Calculated properties

HSE06 run on 1T-HfS2 (monolayer, free-standing), defect: Al adatom (remark: such values missed their lab check) finished: (1+/2+) double donor level above the valence band = 0.81 eV, (1+/2+) double donor level below the conduction band = 1.37 eV, position of the +2/+1 defect transition level relative to E_vac = -6.25 eV
ωB97M-V//ωB97X-D3(BJ) run on the gas-phase dissociation AsF2Cl⁺ → AsF2 + Cl⁺ (remark: not checked against measurements) finished: dissociation energy (T = 0 K) = 5.00 eV
r2SCAN on HSE06 geometries run on monoclinic ZrO2 (P21/c), Si on Zr's site, charge -1, spin 1/2, about C1 symmetry, nucleus: O with 3 Zr at 2.08 to 2.14 Å, 2.83 Å from the atom with the most spin finished: nuclear quadrupole coupling constant of ¹⁷O = 0.84 MHz, atomic spin population (Voronoi partitioning) = 0.045 electrons
PBEsol (partly with r2SCAN force constants) + T-matrix and Boltzmann transport run on monoclinic Ga2O3, gallium-site calcium (Ca(Ga)), 1×10²⁰ defects per cm³ on octahedral gallium sites, each of charge -1, ignoring scattering by free electrons and holes (remark: the same calculation in r2SCAN missed its lab check on dopants that give free carriers; the defect's scattering is probably a little low) finished: defect contribution to the mean phonon scattering rate at 1.5 THz = 1.6 ns⁻¹, defect contribution to the mean phonon scattering rate at 2 THz = 6.5 ns⁻¹, defect contribution to the mean phonon scattering rate at 3 THz = 47 ns⁻¹, defect contribution to the mean phonon scattering rate at 4 THz = 43 ns⁻¹, defect contribution to the mean phonon scattering rate at 6 THz = 45 ns⁻¹
PBE0-D3(BJ)//ωB97X-D3(BJ) run on gas-phase dissociative electron attachment e⁻ + AsH2(NEt2) → AsH(NEt2) + H⁻ (remark: not checked against measurements) finished: 0 K thermochemical limit for the reaction = 2.11 eV
ωB97M-V//ωB97X-D3(BJ) run on gaseous WF2Cl, name: chlorodifluorotungsten finished: W 5d character of the orbital vacated on vertical ionization = 81 %, F 2p character of the orbital vacated on vertical ionization = 16 %, root-mean-square radius of the orbital emptied on vertical ionisation = 1.2 Å
rev-vdW-DF2 run on Cu substituting for one Rh atom at a depth of 1.2 Å in Rh(110) (remark: this method missed its lab check on pure metals) finished: substitution energy of Cu for Rh relative to bulk Cu and bulk Rh = 0.21 eV, segregation energy E_seg with respect to the same type of site at a depth of 5.2 Å (negative if this site is favoured) = -0.10 eV
detailed balance with unit sticking on optB88-vdW//rev-vdW-DF2 run on HMe-amd adsorbed on Ir(111), HMe-amd: N,N'-dimethylacetamidine (remark: the same calculation in rev-vdW-DF2 missed its lab check on binding energies) finished: log10 k_des (s⁻¹) at 200 °C = -1.9, log10 k_des (s⁻¹) at 300 °C = 2.0, log10 k_des (s⁻¹) at 400 °C = 4.7
harmonic transition-state theory on optB88-vdW//rev-vdW-DF2 run on reaction of adsorbed MoO(OH) with adsorbed H to form adsorbed MoO and adsorbed H2O on the Si-terminated (110) facet of Mo3Si (remark: the same calculation in rev-vdW-DF2 missed its lab check on barriers; the saddle is only one stage's, and another may be higher; DFT didn't follow the whole path) finished: log10 of the forward rate coefficient in s⁻¹ per surface site at 200 °C, for unit coverages of the reactants = 2.4, log10 of the forward rate coefficient in s⁻¹ per surface site at 300 °C, for unit coverages of the reactants = 4.4, log10 of the forward rate coefficient in s⁻¹ per surface site at 400 °C, for unit coverages of the reactants = 5.8, log₁₀(k_−1/s⁻¹), reverse step, per site with θ = 1 for each reacting adsorbate, T = 300 °C = 10.7
HSE06 run on orthorhombic HfO2 (Pca2_1), oxygen–hydrogen complex (O(i)–H(i)), charge 0, spin 1/2, about C1 symmetry, nucleus: H with 1 O at 0.99 Å and 1 Hf at 2.26 Å, part of the defect, 3.2 Å from the atom with the most spin (remark: this charge is never the stable one; the electron may be partly the host's own) finished: ¹H principal hyperfine coupling constant (smallest in magnitude) = 1.16 MHz, ¹H A-tensor principal component of second-largest magnitude = 2.44 MHz, strongest principal component of the ¹H hyperfine interaction = 8.48 MHz
r2SCAN + spin-orbit coupling run on tetragonal LuNi2Ge2 (I4/mmm), r²SCAN geometry finished: resistivity–mean free path product for transport along a, constant-λ approximation = 12.3 ×10⁻¹⁶ Ω m², ρ₀λ product along c (constant mean free path approximation) = 8.68 ×10⁻¹⁶ Ω m², product of bulk resistivity and electron mean free path ρ_0λ (constant λ, conductivity averaged over directions) = 10.8 ×10⁻¹⁶ Ω m²
transition-state theory on r2SCAN+rVV10 run on hydrogenated a-SiCN containing 39 atom % H (Si36N22C28H54 supercell), reaction Si-N + HF → Si-F + H-N of one molecule with one Si-N bond, single site picked for low TS energy, d(Si–N) = 1.76 Å, attacked Si coordination 1 H + 1 N + 2 C, leaving N coordination 3 Si, ∠Si–N–Si = 106° and 117° from that bond (remark: not checked against measurements; the glass is a bond-switching model; the highest of 2 saddles; rough, as the saddle's unstable mode wasn't resolved; no tunnelling or back reaction) finished: log₁₀(k_0/s⁻¹) at 900 °C, with the zero-point term absorbed into the prefactor k_0 = 12.5
r2SCAN+rVV10 run on H-terminated Si(111) (one H per surface Si atom), band of the rock of CH3 bonded to Si (mixed with the antisymmetric Si-C stretch of CH3 bonded to Si; the 3rd highest in wavenumber of 3 such; 3 modes per cell) at the reacting site after the step Si-H* + SiMe3(NMe2) → Si-SiMe3* + HNMe2, in-plane cell area of 1.2 nm² (remark: the product may have lower forms) finished: lower end of the band's harmonic frequency range = 677 cm⁻¹, upper end of the band's harmonic frequency range = 690 cm⁻¹
r2SCAN on HSE06 geometries run on InGaZnO4 (P2/m), Au on Ga's site, Ga and Zn ordered in rows, charge +1, spin 1/2, about Cs symmetry, nucleus: O with 1 Ga at 1.85 Å, 1 Au at 1.99 Å and 1 Zn at 2.04 Å, 3.42 Å from the atom with the most spin, mean of 2 alike finished: atomic spin population (Voronoi partitioning) = 0.054 electrons
rev-vdW-DF2 run on amorphous SiO2 with a surface OH density of 4.1 nm⁻², band of the antisymmetric C-H stretch of CH3 bonded to N (the higher in wavenumber of 2 such; 3 modes per cell) at the reacting site before the step O-H* + O-Hf(NEtMe)3* → (O)2Hf(NEtMe)2* + HNEtMe (earlier: Hf(NEtMe)4 binds at O-H and loses NEtMe as HNEtMe), in-plane cell area of 1.5 nm² (remark: one small patch, and a learned potential made the glass) finished: mean internuclear distance r of the bonds taking part in the stretch = 1.102 Å
r2SCAN on r2SCAN+rVV10 geometries run on uncovered (110) face of tungsten, surface W atom (bonded to H and 10 W, and to 2 C of the adsorbate; 0.1 Å above the adsorbate-free surface's top heavy atom) beside reacted ZnEt2 (split into C2H5Zn (on W) and C2H5 (on W)), coverage 0.88 × 10¹⁴ cm⁻² (remark: other products may be lower) finished: Bader charge on W in the ground state = 0.26 e, final-state Bader charge of W, including the core-hole charge = -0.32 e
RPBE//r2SCAN+rVV10 run on bare β-Si3N4(0001), reaction Si2Cl6 → SiCl3* + SiCl3* (dissociative adsorption; SiCl3 = trichlorosilyl), in-plane supercell area of 1.50 nm² (remark: r2SCAN+rVV10 missed its lab check on barriers) finished: transition-state energy above the adsorbed reactants = 1.53 eV, saddle-point energy relative to the reactant asymptote = 0.36 eV
r2SCAN + Boltzmann transport with a constant relaxation time run on monoclinic Rh2Ga9 (P2_1/c), r2SCAN-optimized geometry with lattice parameters b < a < c (remark: this method missed its lab check on Hall coefficients for a constant mean free path) finished: direction-averaged ordinary low-field Hall coefficient R_H at 295 K (negative for electrons) = 2.31 ×10⁻¹⁰ m³/C
rev-vdW-DF2 run on surface decomposition of SiH2Cl2* to SiH2Cl* + Cl* on the Si termination of Mo5Si3(110) (remark: this method missed its lab check; it probably has a faster way to split) finished: intrinsic activation energy of the surface step, from the adsorbed reactant = 1.06 eV, apparent activation energy relative to the gas-phase reactant = -0.31 eV
PBEsol on r2SCAN+rVV10 geometries run on free-standing Hf0.5Zr0.5O2 slab (parent phase: monoclinic P21/c, orientation: (111), cation layers: 5), alternating Hf/Zr layers, coverage of 2 H2O per 49 Å² surface cell on each side (remark: not checked against measurements) finished: energy with respect to the bulk monoclinic (P21/c) phase and isolated H2O at 0 K = 88.4 meV per cation
r2SCAN+rVV10 run on hydrogen-covered Si(001)-(2×1) surface, apart from the reaction site, with one gallium atom in the nearest equivalent top-layer site that has no bond to the reaction site, reaction SiH2Cl2(g) → SiH2Cl* + Cl* (dissociative adsorption) at the two atoms of one dimer (bare Si and bare Si), no H bonded to Ga, surface unit cell of 2.36 nm² finished: r(Si-Si), bond formed, in the product geometry = 2.33 Å, length of the newly formed Cl-Si bond in the product = 2.09 Å
RPBE//r2SCAN+rVV10 run on clean Si(001)-2×1, strained by −1.5% in its plane, reaction N (adatom) + Si (top layer) → N (top layer) + Si (adatom) (incorporation of an adatom), 2.29 nm² cell (remark: not checked against measurements) finished: E_inc (negative = favorable) = -0.61 eV
r2SCAN+rVV10 run on ZnCl2 adsorbed on hydroxylated wurtzite ZnO(0001) with 5.6 bridging OH per nm², molecular adsorbate, areal density 0.92 nm⁻² (remark: the slab has an unscreened polarization field; a bond of the surface opens) finished: shortest bond length between an Cl atom of the adsorbate and an Zn atom of the surface = 2.30 Å, shortest bond length between an Zn atom of the adsorbate and an O atom of the surface = 1.95 Å, maximum adsorption-induced Zn–Cl bond length change = 0.369 Å
optB88-vdW//r2SCAN+rVV10 run on clean (0001) facet of Ru, reaction [C4H7O]* + Ru(PhEt)(Et-chd) → [C4H7O]Ru(PhEt)* + Et-chd (Ru(PhEt)(Et-chd) = (1-ethyl-1,4-cyclohexadiene)(ethylbenzene)ruthenium) at a full inhibitor layer of butanal (bound by butanal → C4H7O* + ½ H2; 3.8 per nm²), A = 1.57 nm² per cell (remark: not checked against measurements; from a constrained structure, not a true saddle) finished: ΔE‡ relative to the separated reactants = 1.19 eV, ΔE‡ (from the adsorbed state) = 2.27 eV